First-principles data

We ran r2SCAN on an O atom (bonded to 3 Ga; 3.77 Å from the defect) at an O vacancy holding two H (charge +2; as one H on metal and a hydroxyl; the missing O was bonded to 2 In, 1 Ga and 1 Zn; nearest metals Zn at 2.0 Å, Ga at 2.1 Å, In at 2.5 Å, In at 2.9 Å and Ga at 3.2 Å) in amorphous phase of In-Ga-Zn-O with 1:2:1 cation stoichiometry (remark: not checked against measurements; a learned potential made the glass; without the cell's charged background, about 0.2 eV higher per unit of positive charge; with the core hole its sign may differ) and found that its O 1s BE shift (initial state only) vs. mean O BE of the defect-free film is 0.37 eV and its O 1s binding energy shift in the initial-state approximation, relative to the same atom without the defect is 0.06 eV.
We ran collision-limit rate theory on ωB97M-V//ωB97X-D3(BJ) on the gas-phase reaction HfF4 + CH3OH → Hf(CH3O)F3 + HF (remark: this method missed its lab check on rates; no saddle was found, and the real rate may be far lower) and found that its log10 rate constant (upper bound, cm3 molecule-1 s-1, 100 °C, high-P limit) is -13.8, its log10 rate constant (upper bound, cm3 molecule-1 s-1, 200 °C, high-P limit) is -12.9, its log10 rate constant (upper bound, cm3 molecule-1 s-1, 300 °C, high-P limit) is -12.3 and its log10 rate constant (upper bound, cm3 molecule-1 s-1, 400 °C, high-P limit) is -11.9.